DFT results

When trigonal Ba6PtAgIn in #149 is calculated with r²SCAN, the electrons per atom (filled shells, Ba 5p) is 6.0, the band centre from the Fermi level (filled shells, Ba 5p) is -14.60 eV, the electrons per atom (filled shells, Pt 5d) is 9.5, the band centre from the Fermi level (filled shells, Pt 5d) is -3.16 eV, the electrons per atom (filled shells, Ag 4d) is 9.9 and the band centre from the Fermi level (filled shells, Ag 4d) is -5.25 eV.

We ran r²SCAN on Ti2Nb3Sn2 in C2/m and found that its electrons per atom (filled shells, Sn 5p) is 2.9 and its band centre from the Fermi level (filled shells, Sn 5p) is -3.20 eV.